Calculated properties

Hg-doped Al13Ga19In4N36 by HSE06 with charge correction, and PBE+U band edges corrected to HSE06 -> emission energy 2.21 eV
Hg-doped Al12Ga18In6N36 by HSE06 with charge correction, and PBE+U band edges corrected to HSE06 -> emission energy 1.93 eV